Computed values

When the (213) surface plane of tetragonal Ba4GeTe2 (space group I-42d, tetragonal) is calculated with r²SCAN+rVV10 (remark: may be polar), the surface energy σ is 0.7 J/m^2.

We ran DFT (r2SCAN) on the (2-1-12) surface of Ni6Al2O9 (space group P-31m) and found that its surface energy σ is 1.1 J/m^2.

We ran DFT (r2SCAN) on the (112) surface plane of tetragonal La4Ga2O (space group I4/mmm, tetragonal) and found that its surface energy σ is 0.8 J/m^2.

We ran r²SCAN+rVV10 on the (310) surface of SrCaI4 (space group P212121) and found that its surface energy σ is 0.3 J/m^2.

When the (132) surface plane of monoclinic Li2Mg2Hg3Al2S9 (space group Cm, monoclinic) is calculated with r²SCAN+rVV10, the surface energy σ is 0.6 J/m^2.

We ran DFT (r2SCAN) on the (0001) surface of Hf4TlPbB6 (space group P3m1) and found that its surface energy σ is 0.3 J/m^2.

When the (11-20) surface plane of rhombohedral Zr3WOs3 (space group R-3, rhombohedral) is calculated with DFT (r2SCAN), the surface energy σ is 2.4 J/m^2.

When the (112) surface plane of tetragonal MnAuHg (space group P4/nmm, tetragonal) is calculated with DFT (r2SCAN), the surface energy σ is 0.9 J/m^2.

When the (01-12) surface plane of rhombohedral KNbSe2 (space group R3m, rhombohedral) is calculated with r²SCAN+rVV10 (remark: perhaps lowered by a distortion), the surface energy σ is 0.5 J/m^2.

When the (010) surface plane of triclinic Lu7RhGe4O20 (space group P1, triclinic) is calculated with DFT (r2SCAN), the surface energy σ is 1.1 J/m^2.

When the (001) surface plane of monoclinic AgSbO3 (space group C2/m, monoclinic) is calculated with DFT (r2SCAN), the surface energy σ is 0.0 J/m^2.

We ran DFT (r2SCAN) on the (20-1) surface plane of monoclinic Ca2Sc5O9 (space group C2/m, monoclinic) and found that its surface energy σ is 1.5 J/m^2.

We ran DFT (r2SCAN) on the (10-11) surface plane of sudburyite (PdSb) and found that its surface energy σ is 0.8 J/m^2.

We ran r²SCAN+rVV10 on the (0001) surface plane of rhombohedral Ta2Mo2O11 (space group R-3m, rhombohedral) and found that its surface energy σ is 0.3 J/m^2.

When the (03-1) surface of Y4Pt9Al24 (space group P-1) is calculated with DFT (r2SCAN), the surface energy σ is 1.7 J/m^2.

When the (10-15) surface plane of hexagonal WMoSe2S2 (space group P-6m2, hexagonal) is calculated with r²SCAN+rVV10 (remark: may be polar), the surface energy σ is 1.1 J/m^2.

We ran r²SCAN+rVV10 on the (210) surface plane of orthorhombic Rb3CrSe4 (space group Pnma, orthorhombic) and found that its surface energy σ is 0.3 J/m^2.

We ran DFT (r2SCAN) on the (010) surface plane of orthorhombic K2MoTe2 (space group Cmce, orthorhombic) and found that its surface energy σ is 0.1 J/m^2.

We ran DFT (r2SCAN) on the (01-11) surface of Ca2Ag17 (space group R-3m) and found that its surface energy σ is 0.9 J/m^2.

When the (111) surface of A15 V3Sb (space group Pm-3n) is calculated with DFT (PBEsol), the surface energy σ is 2.5 J/m^2.

We ran r²SCAN+rVV10 on the (010) surface plane of orthorhombic CuInTe2 (space group Pmc2_1, orthorhombic) and found that its surface energy σ is 0.3 J/m^2.

When the (011) surface plane of orthorhombic Li2SrBr4 (space group Cmc2_1, orthorhombic) is calculated with DFT (r2SCAN), the surface energy σ is 0.2 J/m^2.

When the (171) surface plane of orthorhombic Pd2Ag4Sn (space group Cmmm, orthorhombic) is calculated with r²SCAN+rVV10, the surface energy σ is 1.2 J/m^2.

We ran r²SCAN+rVV10 on the (001) surface plane of tetragonal Y2Bi4O8Te (space group P4_2/mcm, tetragonal) (remark: perhaps lowered by a distortion) and found that its surface energy σ is 0.7 J/m^2.

When the (01-15) surface of Cu2SeS (space group R3m) is calculated with DFT (r2SCAN) (remark: perhaps lowered by a distortion), the surface energy σ is 0.2 J/m^2.

We ran DFT (r2SCAN) on the (012) surface of BaSrSiO4 (space group P21/c) and found that its surface energy σ is 0.9 J/m^2.

We ran r²SCAN+rVV10 on the (001) surface plane of triclinic Ge34Sb5 (space group P-1, triclinic) and found that its surface energy σ is 0.5 J/m^2.

When the (113) surface of SrPbTe2 (space group P4/mmm) is calculated with r²SCAN+rVV10, the surface energy σ is 0.5 J/m^2.

When the (001) surface plane of tetragonal CsSc2ThTe2 (space group P4/mmm, tetragonal) (different surface termination) is calculated with DFT (r2SCAN), the surface energy σ is 0.5 J/m^2.

When the (171) surface plane of orthorhombic YPd4HgCd (space group Cmmm, orthorhombic) is calculated with DFT (LDA), the surface energy σ is 1.4 J/m^2.

We ran DFT (r2SCAN) on the (4-3-11) surface plane of rhombohedral La5Th3Ge6 (space group R3, rhombohedral) and found that its surface energy σ is 1.1 J/m^2.

We ran DFT (PBEsol) on the (20-1) surface plane of monoclinic Ca4ScGa2AlO10 (space group P2_1/c, monoclinic) and found that its surface energy σ is 1.4 J/m^2.